First-principles data

reduced-density amorphous InGaZnO4 (ρ = 5.24 g cm⁻³), In atom (bonded to 5 O; 3.40 Å from the defect) at an O vacancy holding one H (charge +1; as H on metal; the missing O was bonded to 2 In and 1 Ga; nearest metals Ga at 1.8 Å, In at 2.3 Å, In at 2.4 Å, Ga at 3.3 Å and In at 3.4 Å) by r2SCAN (remark: not checked against measurements; a learned potential made the glass; without the cell's charged background, about 0.2 eV higher per unit of positive charge; with the core hole its sign may differ) → In 1s binding energy shift in the initial-state approximation, relative to the In mean in the pristine film 0.44 eV, initial-state In 1s core-level shift (CLS) from the same atom's binding energy in the pristine structure 0.16 eV